Q: What does r²SCAN give for the Ga–AlGaSb₂(001) interface?
A: The interfacial energy γ is 0.490 J/m^2.

Task: estimate the r²SCAN result for Bi₅La₈Te (I-4).
Answer: maximum local moment m_max 0.23 μB, μ_0M 0.10 T, magnitude of the spin polarization at the Fermi level 36 % and energy by which FM order is favored over the best competing order 6 meV per magnetic atom

Q: What does r2SCAN+rVV10 give for Mg₃Sb₂(0001) grown on YOF(01-12), coincidence cell 2?
A: The interface separation energy is 0.966 J/m^2, the d_min (film–substrate) is 2.00 Å and the dipole potential step across the interface is -0.0254 eV.

Q: What does r2SCAN+rVV10 give for Ca(110) grown on CaGa₂As₂(11-20), coincidence cell 3 (remark: this method failed a lab check: work of separation)?
A: The interface separation energy is 1.78 J/m^2.

Q: What does r2SCAN+rVV10 give for Nb₅Te₄(110) grown on TiSi₂(010) [Fddd], coincidence cell 3?
A: The interface separation energy is 1.23 J/m^2, the d_min (film–substrate) is 2.55 Å and the work function difference (Nb₅Te₄ minus TiSi₂) is -0.294 eV.

Task: estimate the r²SCAN result for the Er₂Ga₂Mg(211) surface (P4/mbm).
Answer: specific surface energy 1.28 J/m^2

Q: What does r2SCAN+rVV10 give for Pnnm PtO2(010) on Pnma GdScO3(100)?
A: The interface separation energy is 2.76 J/m^2, the d_min (film–substrate) is 1.96 Å and the dipole potential step across the interface is 3.00 eV.

Q: What does r2SCAN+rVV10 give for F-43m YPtSb(110) on Fm-3m Ar(110)?
A: The interface separation energy is 0.132 J/m^2, the d_min (film–substrate) is 3.10 Å and the dipole potential step across the interface is 0.673 eV.

Q: What does r2SCAN+rVV10 give for Fm-3m Ag(110) on I222 Ag2BaSnSe4(010), fit 3 (remark: this method failed a lab check: work of separation)?
A: The interface separation energy is 1.01 J/m^2.

Q: What does r2SCAN+rVV10 give for HoMg(100) grown on AgAlTe₂(101)?
A: The d_min (film–substrate) is 2.87 Å and the dipole potential step across the interface is -0.923 eV.

Q: What does r2SCAN+rVV10 with HSE06 band edges give for a film of GaSb(110) on HfSe₃(001)?
A: The E_v(GaSb) - E_v(HfSe₃) is 1.07 eV and the E_c(GaSb) - E_c(HfSe₃) is 0.860 eV.

Task: estimate the r2SCAN+rVV10 result for hexagonal Co(0001) grown on TiC(100).
Answer: interface separation energy 3.38 J/m^2, d_min (film–substrate) 2.10 Å and work function difference (Co minus TiC) 0.479 eV